{"formula": "tetragonal ZnGa3Al12", "sg": "No. 123", "case": "neutral Al vacancy defect (Vac_Al) (site 2 of 5), 32-atom cell, chemical potentials of the pure elements", "xc": "r²SCAN", "remark": "doubtful", "formation energy [eV]": 0.11}
{"formula": "In4AlN5", "sg": "Cm", "case": "neutral N vacancy (site 4 of 5), 30-atom cell, from the pure elements", "xc": "PBEsol+D3", "remark": "doubtful: it includes the strain energy of another functional's geometry", "formation energy [eV]": 1.91}
{"formula": "tetragonal VPtGa", "sg": "No. 107", "case": "neutral Pt vacancy defect (Va_Pt), 27-atom cell, chemical potentials of the pure elements", "xc": "BEEF-vdW", "remark": "doubtful: it includes the strain energy of another functional's geometry", "formation energy [eV]": 1.71}
{"formula": "monoclinic Ga2Al2P3As", "sg": "No. 5", "case": "neutral P on the As site (P_As), 32-atom cell, chemical potentials of the pure elements", "xc": "r2SCAN-L", "remark": "doubtful: it includes the strain energy of another functional's geometry", "formation energy [eV]": -0.23}